{"formula": "FeCu3", "sg": "P4/mmm", "xc": "EAM (force field)", "lowest optical phonon at the zone centre (negative if imaginary) [cm⁻¹]": 117.7}
{"formula": "WMo2Si6", "sg": "C222", "xc": "DFT-PBEsol", "lowest optical phonon at the zone centre (negative if imaginary) [cm⁻¹]": 169.3}
{"formula": "PtNi2Cu2Al5", "sg": "P3m1", "xc": "DFT (LDA)", "lowest optical phonon at the zone centre (negative if imaginary) [cm⁻¹]": 74.54}
{"formula": "Mg2Ag", "sg": "I4/mmm", "xc": "SevenNet-0 (machine-learned potential)", "lowest optical phonon at the zone centre (negative if imaginary) [cm⁻¹]": 143.2}
{"formula": "ordered PbS0.8Se0.2", "sg": "R-3m", "xc": "DFT-PBEsol", "lowest optical phonon at the zone centre (negative if imaginary) [cm⁻¹]": 33.43}
{"formula": "SrGa2Al2", "sg": "C2/m", "xc": "DFT-PBEsol", "lowest optical phonon at the zone centre (negative if imaginary) [cm⁻¹]": 48.02}
{"formula": "ordered InSe0.5S0.5", "sg": "C2/m", "xc": "DFT (LDA)", "lowest optical phonon at the zone centre (negative if imaginary) [cm⁻¹]": 40.99}
{"formula": "In4AlPAs4", "sg": "R3m", "xc": "DFT-PBE", "lowest optical phonon at the zone centre (negative if imaginary) [cm⁻¹]": 32.94}
{"formula": "ordered AlAs0.5Sb0.5", "sg": "R3m", "xc": "DFT-PBEsol", "lowest optical phonon at the zone centre (negative if imaginary) [cm⁻¹]": 56.36}
{"formula": "FeCo2Pt", "sg": "Pmmm", "xc": "MACE-MPA-0 (machine-learned potential)", "lowest optical phonon at the zone centre (negative if imaginary) [cm⁻¹]": 103.1}
{"formula": "Ba2PtAuAs2", "sg": "P-6m2", "xc": "DFT-PBEsol", "lowest optical phonon at the zone centre (negative if imaginary) [cm⁻¹]": 49.91}
{"formula": "CrCS", "sg": "Pmn2_1", "xc": "SevenNet-l3i5 (machine-learned potential)", "remark": "doubtful: it relaxed to a cell whose proportions differ from the given one's by over 8%", "lowest optical phonon at the zone centre (negative if imaginary) [cm⁻¹]": 125.3}
{"formula": "SnGeSeTe", "sg": "R3m", "xc": "PET-MAD-S 1.6 (machine-learned potential)", "remark": "doubtful: it relaxed to a cell whose proportions differ from the given one's by over 8%", "lowest optical phonon at the zone centre (negative if imaginary) [cm⁻¹]": 52.05}
{"formula": "PdNiGe2", "sg": "Pmm2", "xc": "DFT-PBE", "lowest optical phonon at the zone centre (negative if imaginary) [cm⁻¹]": 92.97}
{"formula": "ordered Cd0.5Zn0.5Cl2", "sg": "C2/m", "xc": "MACE-MPA-0+D3(BJ) (machine-learned potential)", "lowest optical phonon at the zone centre (negative if imaginary) [cm⁻¹]": 39.51}
{"formula": "Fe2CoO3", "sg": "I4/mmm", "xc": "PET-OMat-S (machine-learned potential)", "lowest optical phonon at the zone centre (negative if imaginary) [cm⁻¹]": 132.8}
{"formula": "Hf2CO", "sg": "R-3m", "xc": "DFT-PBEsol", "lowest optical phonon at the zone centre (negative if imaginary) [cm⁻¹]": 136.7}
{"formula": "InGa2Sb3", "sg": "Imm2", "xc": "DFT-PBEsol", "lowest optical phonon at the zone centre (negative if imaginary) [cm⁻¹]": 42.77}
{"formula": "La2ScInO6", "sg": "P21/c", "xc": "MACE-MPA-0 (machine-learned potential)", "lowest optical phonon at the zone centre (negative if imaginary) [cm⁻¹]": 82.57}
{"formula": "PbZnS2", "sg": "R3m", "xc": "PET-MAD-S 1.6 (machine-learned potential)", "lowest optical phonon at the zone centre (negative if imaginary) [cm⁻¹]": 41.47}
{"formula": "VMoCo2Si2", "sg": "Pmn21", "xc": "PET-OMat-S (machine-learned potential)", "lowest optical phonon at the zone centre (negative if imaginary) [cm⁻¹]": 142.1}
{"formula": "ordered MoTe0.5S1.5", "sg": "Cm", "xc": "PET-OMat-S+D3(BJ) (machine-learned potential)", "lowest optical phonon at the zone centre (negative if imaginary) [cm⁻¹]": 29.32}
{"formula": "NaLiH4N2", "sg": "Fdd2", "xc": "DFT-PBEsol", "lowest optical phonon at the zone centre (negative if imaginary) [cm⁻¹]": -42.86, "mean electronic relative permittivity": 2.827, "long-wavelength refractive index (mean over directions)": 1.681}
{"formula": "InBP2", "sg": "R3m", "xc": "PET-MAD-S 1.6 (machine-learned potential)", "lowest optical phonon at the zone centre (negative if imaginary) [cm⁻¹]": 102.0}